Al$_{2}$LiMg$_{2}$NaTe$_{8}$Zn$_{2}$ (P-4, No. 81) / hybrid DFT (HSE06) / calculated E$_{gap}$ with SO coupling 2.44 eV